Simulation summary

Crystal & Space group & Theory & Remark & Result \\
\hline
InTl$_3$Ba$_4$As$_4$ & Cm & DFT-PBEsol & - & hole mass (harmonic mean over directions) 0.479 m_e; shear modulus (Hill average) 20.26 GPa; Young's modulus (Hill average) 51.25 GPa; Poisson's ratio (Hill average) 0.265; longitudinal speed of sound in a polycrystal 3.077 km/s \\
Ca$_2$BaO$_3$ & Immm & WC & - & hole mass (harmonic mean over directions) 0.865 m_e \\
GaSnCsCl$_6$ & P312 & DFT-PBEsol & doubtful & hole mass (harmonic mean over directions) 8.248 m_e \\
GaAl3BAs5 & R3m & DFT-r2SCAN & - & hole mass (harmonic mean over directions) 0.186 m_e \\